* Ba2CaIn2Sb4 (C2/m): DFT (r2SCAN) heat of formation -0.9 eV/atom
* Ba2Ca2SeSTe2 (Pm), 1/1 superlattice: PET-OMAD-S (machine-learned potential) heat of formation -1.9 eV/atom
* SrCaMo2O8 (I-4), 1/1 superlattice: DFT (r2SCAN) heat of formation -2.8 eV/atom
* Zr2WSi2 (P4/mbm): DFT-PBEsol heat of formation -0.8 eV/atom
* VPd2 (Immm): RPA@PBEsol (remark: doubtful: it includes the strain energy of another functional's geometry) heat of formation -0.3 eV/atom
* PdCuIn2Bi (P3m1): MACE-MPA-0 (machine-learned potential) heat of formation -0.1 eV/atom
* HfTaCr4 (F-43m): hybrid DFT (HSE06) heat of formation 0.6 eV/atom
* Ca2Al4SnGe (Cmmm): r²SCAN+D3(BJ) (remark: doubtful: it includes the strain energy of another functional's geometry) heat of formation -0.2 eV/atom
* HfZrNi4Si4 (Cmmm), 1/1 superlattice: DFT (r2SCAN) heat of formation -0.8 eV/atom
* Nb4Co6SiGe (P-3m1), 1/1 superlattice: DFT (LDA) (remark: doubtful: it includes the strain energy of another functional's geometry) heat of formation -0.5 eV/atom
* TaNb3Co4 (I4mm): DFT (LDA) (remark: doubtful: it includes the strain energy of another functional's geometry) heat of formation -0.1 eV/atom
* AlGaSe3 (Pmm2), 1/1 superlattice: hybrid DFT (HSE06) heat of formation -0.8 eV/atom